CeO<sub>2</sub>(111) covered by Pd<sub>3</sub>Te<sub>2</sub>(110) / r2SCAN+rVV10 / shortest film–substrate distance: 2.21 angstrom / interface dipole Δ: 0.425 eV
Zn<sub>2</sub>SnO<sub>4</sub>(100) [spinel (110)] covered by Ar(110) / r2SCAN+rVV10 / W<sub>sep</sub>: 0.242 J/m² / shortest film–substrate distance: 2.84 angstrom / interface dipole Δ: -0.599 eV
I41md NbP(101) on Pnnm RuP2(001) / r2SCAN+rVV10 with HSE06 band edges (remark: this method failed a lab check: a barrier's change between two metals on one substrate) / electron barrier height: 0.449 eV / hole barrier height: 0.597 eV
RuAl(110) coating on LaAlO<sub>3</sub>(11−20) / r2SCAN+rVV10 / equilibrium interfacial distance d<sub>0</sub>: 1.61 angstrom
Ga<sub>2</sub>AsSb(110) contacted by ZrGe<sub>2</sub> / r2SCAN with HSE06 band edges (remark: this method failed a lab check: a barrier's change between two contacts on one III–V crystal; this method failed a lab check: a barrier's change between two nitrides or other such compounds on Si or Ge) / electron barrier height: 0.0615 eV / hole barrier height: 0.350 eV
Al<sub>4</sub>CO<sub>4</sub>(110)/BaAl<sub>2</sub>O<sub>4</sub>(0001) heterojunction / r2SCAN+rVV10 with HSE06 band edges / valence-band edge of Al<sub>4</sub>CO<sub>4</sub> above that of BaAl<sub>2</sub>O<sub>4</sub>: 0.472 eV / conduction-band edge of Al<sub>4</sub>CO<sub>4</sub> above that of BaAl<sub>2</sub>O<sub>4</sub>: 0.0463 eV
Rh(111) on ZnO(10−10) (wurtzite structure) / r2SCAN+rVV10 (remark: this method failed a lab check: a work of adhesion's change between two substrates) / W<sub>sep</sub>: 1.86 J/m² / metal–substrate work of adhesion W<sub>a</sub> (not exceeding 2σ_metal): 1.86 J/m² / wetting angle θ: 108 deg
Pt(111)/Na<sub>2</sub>Se(110), fit 3 / r2SCAN+rVV10 with HSE06 band edges (remark: this method failed a lab check: a barrier's change between two metals on one substrate) / electron barrier height: 0.874 eV / hole barrier height: 2.07 eV
Hf<sub>2</sub>Si(101) covered by ScGe(111) / r2SCAN+rVV10 / W<sub>sep</sub>: 3.41 J/m² / shortest film–substrate distance: 2.58 angstrom / ΔΦ (ScGe relative to Hf<sub>2</sub>Si): 0.720 eV
Fm-3m ScSb(100) on Immm Na2PtO2(010) / r2SCAN+rVV10 / shortest film–substrate distance: 2.14 angstrom / interface dipole Δ: 1.74 eV
I4/mmm In(101) on Fd-3m ZnAl2O4(111) / r2SCAN+rVV10 / shortest film–substrate distance: 2.24 angstrom
BAs(110) covered by Ti<sub>2</sub>AlC(0001) / r2SCAN+rVV10 / shortest film–substrate distance: 2.20 angstrom / interface dipole Δ: -0.0470 eV
WS<sub>2</sub>(0001) covered by Zr(0001) / r2SCAN+rVV10 / shortest film–substrate distance: 2.59 angstrom / interface dipole Δ: -0.185 eV
Bi<sub>3</sub>Se<sub>4</sub>(0001)/AlSb(111)B / r2SCAN+rVV10 with HSE06 band edges (remark: this method failed a lab check: a barrier's change between two metals on one substrate) / electron barrier height: 1.22 eV / hole barrier height: 0.332 eV
R-3m KErTe2(10-14) on F-43m CdSe(110) / r2SCAN+rVV10 with HSE06 band edges (remark: 4f levels left out) / valence-band edge of KErTe<sub>2</sub> above that of CdSe: 1.08 eV / conduction-band edge of KErTe<sub>2</sub> above that of CdSe: 1.33 eV
Mg<sub>3</sub>P<sub>2</sub>O<sub>8</sub>(011)/BaCu<sub>2</sub>Se<sub>2</sub>(001) heterojunction / r2SCAN+rVV10 with HSE06 band edges / valence-band edge of Mg<sub>3</sub>P<sub>2</sub>O<sub>8</sub> above that of BaCu<sub>2</sub>Se<sub>2</sub>: -4.14 eV / conduction-band edge of Mg<sub>3</sub>P<sub>2</sub>O<sub>8</sub> above that of BaCu<sub>2</sub>Se<sub>2</sub>: 1.42 eV
PrMg(100) covered by Al(100) / r2SCAN+rVV10 / W<sub>sep</sub>: 2.25 J/m² / shortest film–substrate distance: 3.22 angstrom / ΔΦ (Al relative to PrMg): 1.68 eV
Ge/SiGe (3.125% Ge) heterojunction on a (001) Ge substrate / HSE06+SOC / conduction-band edge of Si<sub>0.96875</sub>Ge<sub>0.03125</sub> above that of Ge: -0.748 eV / valence-band edge of Ge above that of Si<sub>0.96875</sub>Ge<sub>0.03125</sub>: 0.492 eV / theoretical band gap E<sub>g</sub> of Ge: 0.716 eV / theoretical band gap E<sub>g</sub> of Si<sub>0.96875</sub>Ge<sub>0.03125</sub>: 0.460 eV
Ag(111)/Li<sub>2</sub>O(111) / r2SCAN+rVV10 with HSE06 band edges (remark: this method failed a lab check: a barrier's change between two metals on one substrate) / electron barrier height: 4.60 eV / hole barrier height: 2.07 eV
P2/c NiWO4(120) on F-43m BN(110) / r2SCAN+rVV10 / W<sub>sep</sub>: 1.13 J/m² / shortest film–substrate distance: 1.49 angstrom / interface dipole Δ: -0.563 eV
CdMgTe (75% Cd)/InSb heterojunction on a (110) In<sub>0.75</sub>Al<sub>0.25</sub>Sb substrate / HSE06+SOC / valence-band edge of Cd<sub>0.75</sub>Mg<sub>0.25</sub>Te above that of InSb: -0.960 eV / theoretical band gap E<sub>g</sub> of Cd<sub>0.75</sub>Mg<sub>0.25</sub>Te: 1.66 eV
In<sub>2</sub>O<sub>3</sub>(100) covered by GeAsSe(001) / r2SCAN+rVV10 / shortest film–substrate distance: 1.80 angstrom
TiN(100)/Bi<sub>2</sub>GeTe<sub>4</sub>(0001) / r2SCAN+rVV10 with HSE06 band edges (remark: this method failed a lab check: a barrier's change between two metals on one substrate) / hole barrier height: 1.06 eV
YB<sub>12</sub>(111)/ZnSiO<sub>3</sub>(100) / r2SCAN+rVV10 with HSE06 band edges (remark: this method failed a lab check: a barrier's change between two metals on one substrate) / electron barrier height: 2.20 eV / hole barrier height: 3.35 eV